Simulation summary

(110)-oriented cubic AlCuGe surface (F-43m), film thickness 4.1 Å / PET-MAD-S 1.6 (machine-learned potential) / surface energy per unit area: 1.0 J m-2
Co2Ni5Ir (I4/mmm) / GGA-PBEsol / total magnetic moment per atom: 1.0 Bohr magnetons per atom
triclinic Sn5SiGe6 (P1), v(Sn)^× (next to 1 Ge and 3 Sn), 24-atom supercell / GGA-PBEsol / mean outward NN displacement Δr around the defect: -0.407 Å / largest host-atom relaxation distance: 0.707 Å
HfSe3, free-standing 2D crystal / r2SCAN meta-GGA / conduction band minimum below the vacuum level: 4.8 eV
cubic SnFeOsZr (P-43m) / HSE06 hybrid DFT / ΔE_f: -0.1 eV atom⁻¹
chalcopyrite CdGeAs2 (I-42d), Mn(Cd), 1 in every 8 substituted / PET-OMat-S+D3(BJ) (machine-learned potential) / ΔE_sub: 0.4 eV
trigonal Ag2SrSeTe (P3m1) / MACE-MPA-0 (machine-learned potential) / ΔE_f: -0.8 eV atom⁻¹
hexagonal InPd6Sb (P-6m2) / MACE-MPA-0 (machine-learned potential) / atomic volume: 17 Å^3/atom
NaY2AgSe4 (P2/m), neutral Na vacancy, 32-atom cell / r2SCAN meta-GGA / mean outward NN displacement Δr around the defect: 0.016 Å / largest host-atom relaxation distance: 0.170 Å
(110)-oriented tetragonal Ir2WTi3 surface (P4/mmm), film thickness 8.8 Å / optPBE-vdW / electronic density of states near the Fermi level (within about 0.2 eV): 0.910 states/eV per atom
tetragonal Mo5NbTa2 (I4/mmm), Hf(Nb), 1 in every 4 substituted / HSEsol / electronic density of states near the Fermi level (within about 0.4 eV): 0.489 states/eV per atom
CsCl-type RhIn (Pm-3m), Cu substituting for In, 1 in 16 / r2SCAN meta-GGA / a-axis length: 3.189 Å / ⟨d_NN⟩ (dopant site, 8-fold coordination): 2.754 Å / change in cell volume per atom: -1.430 %
Pd3Ge4 (R-3m), (11-20) surface, 9.8 Å film / r2SCAN meta-GGA / surface energy per unit area: 0.9 J m-2
rhombohedral WMg3O6 (R-3) / HISS / computed largest spacing between adjacent energy levels near the Fermi level: 5.586 eV / computed energy of the lowest unoccupied state relative to the highest occupied state: 5.586 eV
TlLi2AsI6, (11-20)-oriented film, film thickness ~11 Å, plane indexed on the ordered lattice / DFT-LDA / computed energy band gap: 1.6 eV
tetragonal GaPd2CaGe (P4/nmm), Ge(Pd)^× (4-fold site), 30-atom supercell / GGA-PBEsol / electronic density of states near the Fermi level (within about 0.4 eV): 0.481 states/eV per atom
monoclinic Ni4Pt3Co (Cm), Pb(Pt) (site 3 of 3), 1 in every 12 substituted / r2SCAN meta-GGA / electronic density of states near the Fermi level (within about 0.4 eV): 0.945 states/eV per atom / spin polarization near the Fermi level: -64.36 % / total magnetization of the cell: 23.18 μ_B / max. atomic spin moment m_s: 2.124 μ_B
(100)-oriented orthorhombic Pd3V2 surface (Cmcm), film thickness 13.5 Å / MS-B86bl (remark: doubtful: it includes the strain energy of another functional's geometry) / surface energy per unit area: 1.5 J m-2
SnCa3Se4, (110)-oriented film, ≈12-Å-thick layer, film plane {100} in the underlying cubic frame, outermost Ca exchanged for Zn / HISS / computed direct band gap: 1.191 eV
(10-10)-oriented hexagonal Zn2IrY3Mg3 surface (P-62m), film thickness 12.3 Å / optB88-vdW / computed energy band gap: 0.0 eV
TaV3Mn4Co8 (Pm-3m) / GGA-PBEsol / atomic volume: 12 Å^3/atom
orthorhombic ScNaP2S6 (Fdd2), Mg(Sc), 1 in every 4 substituted / r2SCAN+D3(BJ)-ATM / total magnetization of the cell: 1 μ_B / max. atomic spin moment m_s: 0.121 μ_B
tetragonal GaAgCa2Se4 (I-42m) / DD-PBE0 / computed energy band gap: 2.6 eV
zeta′-SnAu5 / vdW-DF3-opt1 / electronic density of states near the Fermi level (within about 0.4 eV): 0.288 states/eV per atom
tetragonal Ag2Pd (I4/mmm) / r2SCAN+SOC / computed energy band gap: 0.0 eV
WO2F2, free-standing 2D crystal / r2SCAN meta-GGA (remark: doubtful) / ionization potential (IP): 9.4 eV
tetragonal AlCuLaSi2 (I-4m2), v(Al)^×, vs. pure elements, 25 atoms/cell / DFT-LDA (remark: doubtful: it includes the strain energy of another functional's geometry) / E_f: 0.8 eV
orthorhombic Sn4Ga3MgSr2 (C222), Bi(Sn) (site 1 of 3), 1 in every 12 substituted / PET-OMAD-S (machine-learned potential) (remark: doubtful) / ΔE_sub: 0.4 eV
ZrTiSi2 (Pmn21), (100) surface, 5.6 Å film / GGA-PBEsol / average nearest-neighbor distance: 2.487 Å / geometric slab thickness excluding atomic radii: 3.886 Å / smallest interatomic separation: 2.384 Å
MgHg4SeTe4 (Imm2), (010) surface, 9.1 Å film / N12-SX (remark: doubtful: the cells may differ in a second way, such as a distortion that only some of them made, so their differences needn't come from the stated change) / computed energy band gap: 1.2 eV
tetragonal ZnZr2Y (P4mm), v(Zn)^×, 32-atom supercell / r2SCAN meta-GGA / electronic density of states near the Fermi level (within about 0.4 eV): 1.043 states/eV per atom
monoclinic BaTeSe2 (C2/c), v(Ba)^×, 32-atom supercell / HSE06 hybrid DFT / computed largest spacing between adjacent energy levels near the Fermi level: 0.850 eV / computed energy of the lowest unoccupied state relative to the highest occupied state: 0.000 eV